Formula & Space group & Case & Functional & Remark & Result \\
\hline
tetragonal YIn4N5 & I4/m, #87 & - & PET-OMAD-S+D3(BJ) (machine-learned potential) & - & lowest optical phonon at the zone centre (negative if imaginary) 138.2 cm⁻¹ \\
hexagonal SiSn & P63mc, #186 & +2% uniaxial strain along [1-100] & DFT-PBEsol & - & energy relative to the unstrained cell 3.230 meV/atom; uniaxial stress, positive in tension 1.914 GPa \\
trigonal InAl2P2As & P3m1, #156 & - & DFT-PBEsol & without LO-TO splitting & highest zone-center phonon 428 cm⁻¹ \\
orthorhombic AlNbO4 & Imm2, #44 & - & SevenNet-0 (machine-learned potential) & - & shear modulus (Hill average) 29.18 GPa; Young's modulus (Hill average) 80.99 GPa; Poisson's ratio (Hill average) 0.388; longitudinal speed of sound in a polycrystal 7.346 km/s; transverse speed of sound in a polycrystal 3.143 km/s; elastic Debye temperature 409.5 K \\